DFT results

crystal & symmetry & case & method & remark & result \\
\hline
PtAuAl₄ & P4/mmm, No. 123 & - & MS-B86bl & - & N(E) within ~0.4 eV of EF 0.358 states/eV per atom \\
Ti₆RuAlC₄ & P6̄m2, No. 187 & substitutional Sn impurity at the Al site (Sn_Al), 1-in-4 replacement & optB88-vdW & - & N(E) within ~0.4 eV of EF 0.389 states/eV per atom \\
ZrWMo2S8 & P-6m2 & Fe substituting for Mo, 1 in 6 & rVV10 & - & N(E) within ~0.4 eV of EF 0.274 states/eV per atom; spin polarization ratio near the Fermi energy 26.35 %; net spin magnetic moment per cell 1.937 μ_B; highest spin moment of any atom 1.256 μ_B \\
Fe₅Si₃ & P6₃/mcm, No. 193 & substitutional Au impurity at the Si site (Au_Si), 1-in-12 replacement & MS-PBEl & - & N(E) within ~0.4 eV of EF 0.553 states/eV per atom; spin polarization ratio near the Fermi energy -43.58 %; net spin magnetic moment per cell 38.82 μ_B; highest spin moment of any atom 2.779 μ_B \\
Zr₂WMoS₈ & Pmm2, No. 25 & - & r²SCAN+SOC & - & N(E) within ~0.4 eV of EF 0.503 states/eV per atom \\
TiRh4Zn2Ga & P4/mmm & - & SG4 & - & N(E) within ~0.4 eV of EF 0.253 states/eV per atom \\
SrMg6La5 & C2/m & neutral Mg vacancy (next to 6 La, 6 Mg and 2 Sr), 24-atom cell & HSE06 hybrid DFT & - & N(E) within ~0.4 eV of EF 0.900 states/eV per atom \\
La₂ZnGe & Fm3̄m, No. 225 & substitutional Ca impurity at the La site (Ca_La), 1-in-16 replacement & r2SCAN meta-GGA & - & N(E) within ~0.4 eV of EF 0.663 states/eV per atom \\
InAl5P4Sb2 & P3m1 & - & r²SCAN-L & doubtful: the average over energy may be far from the value at the Fermi level itself, and can even change the other way & N(E) within ~0.4 eV of EF 0.086 states/eV per atom \\
CaPdGa2Ge & I4mm & neutral B interstitial, 25-atom cell & r²SCAN+rVV10 & - & N(E) within ~0.4 eV of EF 0.230 states/eV per atom \\
RuNi₃Si₈ & Fmmm, No. 69 & neutral Ni self-interstitial (Niᵢ), supercell size: 24 atoms & HSE06 hybrid DFT & - & N(E) within ~0.4 eV of EF 0.171 states/eV per atom \\
Sc₅Ni₂Sn & Fmmm, No. 69 & - & HSE06 hybrid DFT & - & N(E) within ~0.4 eV of EF 0.868 states/eV per atom \\
TiSi₃TaC₅ & P3m1, No. 156 & substitutional Zr impurity at the Ta site (Zr_Ta), 1-in-4 replacement & HISS & - & N(E) within ~0.4 eV of EF 0.162 states/eV per atom \\
orthorhombic Cu2GeSe3 & Imm2 & - & HSE06 hybrid DFT & - & N(E) within ~0.4 eV of EF 0.046 states/eV per atom \\
Ti₁₀Ga₃As₃ & P6̄2m, No. 189 & neutral Ti self-interstitial (Tiᵢ), supercell size: 48 atoms & r2SCAN meta-GGA & - & N(E) within ~0.4 eV of EF 0.705 states/eV per atom \\
NbVMo₈Si₆ & C2, No. 5 & neutral missing Si atom (Va_Si) (next to 8 Mo, 1 Nb and 1 V), supercell size: 32 atoms & r²SCAN+SOC & - & N(E) within ~0.4 eV of EF 0.622 states/eV per atom \\
HfTaSe₂Te₂ & P2/m, No. 10 & - & HISS & - & N(E) within ~0.4 eV of EF 0.318 states/eV per atom \\
ordered Ba₀.₅Sr₀.₅ & P6₃/mmc, No. 194 & neutral N interstitial (Nᵢ), supercell size: 36 atoms & mBEEF & - & N(E) within ~0.4 eV of EF 1.342 states/eV per atom \\
Ca₂NiAuN & P4/mmm, No. 123 & neutral missing N atom (v_N), supercell size: 30 atoms & DFT (PBEsol) & - & N(E) within ~0.4 eV of EF 0.518 states/eV per atom; net spin magnetic moment per cell 0.015 μ_B; highest spin moment of any atom 0.003 μ_B \\
VNb₂TaC₄ & R3̄m, No. 166 & - & HSE06 hybrid DFT & - & N(E) within ~0.4 eV of EF 0.326 states/eV per atom \\
famatinite-type Cu₃AsSe₄ & - & substitutional Ni impurity at the Cu site (Ni_Cu) (site 2 of 2), 1-in-12 replacement & rev-vdW-DF2 & - & N(E) within ~0.4 eV of EF 0.450 states/eV per atom \\
LaNiAgSi₂ & P4/nmm, No. 129 & neutral missing La atom (v_La), supercell size: 30 atoms & HSE06 hybrid DFT & - & N(E) within ~0.4 eV of EF 0.335 states/eV per atom \\
WAl₃ & Pmm2, No. 25 & neutral missing Al atom (v_Al) (site 2 of 3), supercell size: 32 atoms & DFT (PBEsol) & - & N(E) within ~0.4 eV of EF 0.364 states/eV per atom \\
Sc3Pd2Ni & P4/mmm & - & r²SCAN+rVV10 & - & N(E) within ~0.4 eV of EF 0.634 states/eV per atom \\